At the r2SCAN meta-GGA level, a Ga atom (bonded to 4 O; 3.84 Å from the defect) at interstitial H (charge -1; as H on metal; nearest metals Zn at 1.8 Å, Zn at 2.0 Å, Ga at 2.0 Å, Ga at 2.8 Å and Zn at 3.1 Å) in amorphous InGaZnO4 (cooled at 3 K/ps) (remark: such values missed their lab check; a learned potential made the glass; usually not the lowest form at this charge; the sign means little, as η is near 1) shows a quadrupole coupling C_Q of ⁷¹Ga of -24.0 MHz and a field-gradient asymmetry η of 0.91.